Calculated properties

At the HSE06-D3(BJ)//r2SCAN+rVV10 level, the ligand transfer F* + Hhfac → hfac* + HF, which hands hfac to a top Ga atom (originally bonded to 5 F) on 5-coordinated surface site of GaF3 (01-12) (2.01 nm² cell) (remark: not checked against measurements) shows an adsorption energy before reaction (negative if bound) of -1.36 eV, a ΔE_rxn (separated reactants → separated products) of -0.71 eV, a ΔE_rxn (separated reactants → adsorbed products, before desorption) of -0.84 eV and a reaction energy of the product desorption step of 0.13 eV.
At the RPBE//r2SCAN+rVV10 level, the etch step Br2(g) → Br (on 1 Hf and 1 O) + Br (on 2 Hf), with the surface's Hf-O formed, and Hf-O parted (Br2 breaking its Br-Br bond) on bare monoclinic HfO2(001) (1.06 nm² cell) (remark: not checked against measurements; the surface is metastable, as it has a lower form) shows an adsorption energy before reaction (negative if bound) of -0.34 eV and an energy of the product relative to the separated reactants of -0.16 eV.
According to r2SCAN+rVV10, the etch step (*O)3SiF + H2O(g) → (*O)2SiF(OH) + *OH (H2O breaking the Si-O back bond; biaxially strained by -2%) on α-cristobalite SiO2(101) surface with 4.9 single silanols/nm² (1.57 nm² cell) (remark: not checked against measurements) has a reactant adsorption energy (negative if bound) of -0.71 eV, an energy change on forming the product from the separated reactants of -0.08 eV and a reaction energy ΔE at the best site identified (product minus isolated reactants) of -0.28 eV.
At the rev-vdW-DF2//r2SCAN+rVV10 level, the etch step SF4(g) → F (on 1 Ge) + SF3 (on 1 Ge) (SF4 breaking its S-F bond) on bare Ge(111), with adatoms and rest atoms (2×2) (1.66 nm² cell) (remark: not checked against measurements) shows a reactant adsorption energy (negative if bound) of -0.44 eV and an energy change on forming the product from the separated reactants of -2.06 eV.